Pb substituting for Sn in ZnAl2SnO6 (space group R3) (1 in 4) was studied in hybrid DFT (HSE06), where its cell length a equals 5.034 Å, its c lattice constant equals 13.36 Å, its mean dopant-site bond length (CN = 6) equals 2.153 Å and its change in average atomic volume equals 0.657 %.